formula  system  theory  remark  result
amorphous SiO2 with 4.1 OH/nm²  reaction O-H* + Ru(EtCp)2 → O-Ru(EtCp)* + EtCpH (Ru(EtCp)2 = bis(ethylcyclopentadienyl)ruthenium) at a full inhibitor layer of acetylacetone (enol) (bound by Hacac → C5H7O2* + H*; 0.7 per nm²), surface cell area 1.45 nm², p = 10 Pa  transition-state theory on r²SCAN+rVV10  not checked against measurements; one patch of a glass that a learned potential made; the slab has a lower form; with estimated vibrations  log10 of the prefactor of desorption of the gaseous product in s⁻¹ at 250 °C 20.5
clean TiN(100)  reaction Ru(chd)(CO)3 → Ru(chd)(CO)2* + CO* (Ru(chd)(CO)3 = tricarbonyl(1,3-cyclohexadiene)ruthenium) at a full inhibitor layer of aniline (bound by aniline → C6H6N* + ½ H2; 4.5 per nm²), less one molecule per cell,, surface cell area 1.78 nm², p = 10 Pa  transition-state theory on r²SCAN+rVV10  not checked against measurements; a higher saddle may lie on the way; no saddle was found; the product can fall back, so it assumes a further step that takes 1 s; the products lie above the transition state; with estimated vibrations  log10 of the net turnover frequency in s⁻¹ at 150 °C, neglecting competing reactions -15.8; log10 of the net turnover frequency in s⁻¹ at 250 °C, neglecting competing reactions -15.7; log10 of the net turnover frequency in s⁻¹ at 350 °C, neglecting competing reactions -15.6
hydroxylated monoclinic HfO2(-111), with 2.3 terminal OH and 2.3 bridging OH per nm²  reaction O-H* + Ru(EtCp)2 → O-Ru(EtCp)* + EtCpH (Ru(EtCp)2 = bis(ethylcyclopentadienyl)ruthenium) at a full inhibitor layer of aniline (bound by aniline + OH* → C6H6N* + H2O; 4.6 per nm²), less one molecule per cell,, 1.31 nm² cell, gas at 10 Pa  transition-state theory on HSE06-D3(BJ)//r²SCAN+rVV10  not checked against measurements; from a constrained structure, not a true saddle; the final products' energy is unknown; with estimated vibrations  log10 of the net turnover frequency in s⁻¹ at 150 °C, neglecting competing reactions -68.7; log10 of the net turnover frequency in s⁻¹ at 250 °C, neglecting competing reactions -55.8; log10 of the net turnover frequency in s⁻¹ at 350 °C, neglecting competing reactions -47.0
ruthenium (0001) surface with an ordered (2×2) oxygen adlayer in hcp hollows at 1/4 monolayer coverage  reaction Ru(tmm)(CO)3 → Ru(tmm)(CO)2* + CO* (Ru(tmm)(CO)3 = tricarbonyl(trimethylenemethane)ruthenium) at a full inhibitor layer of aniline (bound by aniline → C6H6N* + ½ H2; 4.0 per nm²), less one molecule per cell,, supercell area of 1.76 nm²  r²SCAN+rVV10  not checked against measurements  reaction energy with the products still adsorbed, referenced to the separated reactants -1.20 eV
clean (111) facet of Cu  reaction C8H17S* → C8H17* + S* at a full inhibitor layer of 1-octanethiol (bound by OctSH → C8H17S* + ½ H2; 6.1 per nm²), supercell area of 1.48 nm²  transition-state theory on optB88-vdW//r²SCAN+rVV10  r2SCAN+rVV10 missed its lab check on layers' densities and losses; the product can fall back, so it assumes a further step that takes 1 s; the products may lie far above their lowest places; with estimated vibrations  log10 of the net turnover frequency in s⁻¹ at 150 °C, neglecting competing reactions -14.6
clean (110) facet of W  ZrCl4 adsorbed on a full inhibitor layer of aniline (bound by aniline → C6H6N* + ½ H2; 2.7 per nm²), less one molecule per cell,, supercell area of 1.48 nm²  transition-state theory on r²SCAN+rVV10  not checked against measurements; with estimated vibrations  Arrhenius parameter E_a of molecular desorption at 250 °C 2.94 eV; log10(A_des / s⁻¹) for molecular desorption at 250 °C 17.7; decadic logarithm of the molecular desorption rate constant in s⁻¹ at 150 °C -17.4; decadic logarithm of the molecular desorption rate constant in s⁻¹ at 250 °C -10.7; decadic logarithm of the molecular desorption rate constant in s⁻¹ at 350 °C -6.1
H/Si(100)-(2×1) at one H per dimer atom  reaction Si-H* + Hf(OiPr)4 → Si-OiPr* + HfH(OiPr)3 (Hf(OiPr)4 = tetraisopropoxohafnium), surface cell area 2.36 nm², p = 10 Pa  transition-state theory on rev-vdW-DF2//r²SCAN+rVV10  this method missed its lab check on sticking probabilities  log10 of the net turnover frequency in s⁻¹ at 150 °C, neglecting competing reactions -6.9; log10 of the net turnover frequency in s⁻¹ at 250 °C, neglecting competing reactions -6.3; log10 of the net turnover frequency in s⁻¹ at 350 °C, neglecting competing reactions -5.9; log10 of the net turnover frequency in s⁻¹ at 450 °C, neglecting competing reactions -5.5
amorphous Al2O3 with 7.2 OH per nm²  H2 adsorbed on a full inhibitor layer of butanoic acid (bound by nPrCOOH + OH* → C4H7O2* + H2O; 4.5 per nm²), 1.11 nm² cell  ωB97M-V//r²SCAN+rVV10  r2SCAN+rVV10 missed its lab check on layers' densities and losses; one patch of a glass that a learned potential made; the reference surface relaxed to a lower form; the slab has a lower form  E_ads of the molecule (negative = bound) -0.10 eV